chalcopyrite silver gallium telluride
functional: DFT-r2SCAN
cohesive energy (Ec): 2.90 eV atom⁻¹
experimental value: cohesive energy = 2.81 eV per atom (mass spectrometry)

Yb2Ni12P7 (P-6)
functional: DFT-r2SCAN
cohesive energy (Ec): 4.76 eV atom⁻¹

Pb2(VO)3(SeO3)5 (Pnma)
functional: r2SCAN+rVV10
cohesive energy (Ec): 4.60 eV atom⁻¹

alpha-manganese molybdate
functional: DFT-r2SCAN
cohesive energy (Ec): 5.51 eV atom⁻¹

spinel CuV2S4
functional: DFT-r2SCAN
cohesive energy (Ec): 4.56 eV atom⁻¹

La5Ge3 (lanthanum germanide) (P63/mcm)
functional: DFT-r2SCAN
cohesive energy (Ec): 4.72 eV atom⁻¹

InSb2S4Cl (C2/m)
functional: DFT-r2SCAN
cohesive energy (Ec): 3.15 eV atom⁻¹

C14 Laves phase HfMn2
functional: DFT-r2SCAN
cohesive energy (Ec): 4.46 eV atom⁻¹

double perovskite cesium sodium bismuth chloride
functional: r2SCAN+rVV10
cohesive energy (Ec): 3.25 eV atom⁻¹

Ba3InS4Cl (I4/mcm)
functional: DFT-r2SCAN
cohesive energy (Ec): 4.50 eV atom⁻¹

D024 TiNi3
functional: DFT-r2SCAN
cohesive energy (Ec): 5.11 eV atom⁻¹

gadolinium hexaboride (Pm-3m)
functional: DFT-r2SCAN
cohesive energy (Ec): 6.36 eV atom⁻¹

β-ruthenium tetraphosphide (P-1)
functional: DFT-r2SCAN
cohesive energy (Ec): 4.50 eV atom⁻¹

jeppeite (potassium hexatitanate)
functional: DFT-r2SCAN
cohesive energy (Ec): 6.37 eV atom⁻¹

YCu intermetallic (Pm-3m)
functional: r2SCAN+rVV10
cohesive energy (Ec): 4.45 eV atom⁻¹

Bi3O4Cl (C2/c)
functional: r2SCAN+rVV10
cohesive energy (Ec): 3.95 eV atom⁻¹

NiAs-type PtSn (P63/mmc)
functional: DFT-r2SCAN
cohesive energy (Ec): 5.08 eV atom⁻¹

cubic Laves phase MgCu2
functional: r2SCAN+rVV10
cohesive energy (Ec): 3.47 eV atom⁻¹

pyrite-type nickel diselenide (Pa-3)
functional: r2SCAN+rVV10
cohesive energy (Ec): 3.78 eV atom⁻¹

NaInSe2 (sodium indium selenide) (R-3m)
functional: DFT-r2SCAN
cohesive energy (Ec): 3.14 eV atom⁻¹

bixbyite In2O3 (Ia-3), on the r2SCAN structure
functional: diffusion Monte Carlo
cohesive energy (Ec): 4.55 eV atom⁻¹
experimental value: cohesive energy = 4.49 eV per atom

hydroxyl topaz (Al2SiO4(OH)2) (Pnma)
functional: DFT-r2SCAN
cohesive energy (Ec): 5.66 eV atom⁻¹

CsCl-type TlBr (Pm-3m)
functional: DFT-r2SCAN
cohesive energy (Ec): 2.68 eV atom⁻¹
experimental value: cohesive energy = 111.5 kcal/mol (experimental atomization energy per formula unit)

CeTe3 (Cmcm)
functional: DFT-r2SCAN
cohesive energy (Ec): 3.87 eV atom⁻¹

C15 TaCo2
functional: DFT-r2SCAN
cohesive energy (Ec): 5.91 eV atom⁻¹

Ba2B10O17 (P-1)
functional: DFT-r2SCAN
cohesive energy (Ec): 6.71 eV atom⁻¹

D024 ZrPd3 (P63/mmc)
functional: DFT-r2SCAN
cohesive energy (Ec): 5.34 eV atom⁻¹

pyrophanite (manganese titanate) (R-3)
functional: DFT-r2SCAN
cohesive energy (Ec): 6.11 eV atom⁻¹

NbS2Cl2 (C2/m)
functional: r2SCAN+rVV10
cohesive energy (Ec): 4.39 eV atom⁻¹

defect chalcopyrite zinc indium telluride
functional: DFT-r2SCAN
cohesive energy (Ec): 2.69 eV atom⁻¹

CsCu2I3 (cesium copper iodide) (Cmcm)
functional: DFT-r2SCAN
cohesive energy (Ec): 2.78 eV atom⁻¹

B20 PtAl (P213)
functional: r2SCAN+rVV10
cohesive energy (Ec): 6.02 eV atom⁻¹